Computed values

Calculations on the (1-10) surface plane of triclinic Sr4La5In5Ta2O24 [P-1, No. 2] with r2SCAN yield a surface energy of 1.18 J/m².

Calculations on the (331) surface of CoCuAl2 [Fm-3m] with r2SCAN yield a surface energy of 1.74 J/m².

With r2SCAN, we obtain for the (01-12) surface plane of trigonal LaThNiCuSi2 [P3m1, No. 156] (spin polarization neglected) a surface energy of 1.24 J/m².

Calculations on the (011) surface plane of orthorhombic Li2SrBr4 [Cmc21, No. 36] with r2SCAN yield a surface energy of 0.17 J/m².